| compound | space group | method | bandgap calculated with the PBE0 hybrid functional [eV] | lab value |
|---|---|---|---|---|
| Ga5La3O12 | Ia-3d | PBE0 | 5.49 | - |
| BeLa2O4 | Pnma | PBE0 | 5.94 | - |
| La2MgO4 | P42/ncm | PBE0 | 5.37 | - |
| F9Pb3Sb | P4/nmm | PBE0 | 6.28 | - |
| clinopyroxene ZnSiO3 | C2/c | PBE0 | 6.28 | - |
| O4SiZn2 | Pnma | PBE0 | 5.41 | O4SiZn2 (willemite, R-3): band gap = 5.4 eV |
| BaBeC2N4 | Pnma | PBE0 | 5.70 | - |